Calculated properties

formula  space group  functional  magnetic moment [μB/atom]
ScHf6N8  Fm-3m  r2SCAN  0.0
Mg₁₁Cd₆Zn₁₂SnSe₃₀  #1  HSEsol  0.0